We ran r²SCAN+rVV10 on a surface Hf atom (bonded to 6 O, and to O of the adsorbate; 1.9 Å below the adsorbate-free surface's top heavy atom; one of 2 alike) beside intact adsorbed tricarbonyl(1,3-cyclohexadiene)ruthenium on monoclinic HfO2(-111) hydroxylated to 2.3 bridged and 2.3 terminal OH groups/nm² (at a coverage of 0.76/nm²) and found that its length of the shortest hafnium–oxygen bond is 2.00 Å, its maximum Hf–O bond length is 2.24 Å and its substrate–adsorbate bond distance d(Hf–O) is 2.54 Å.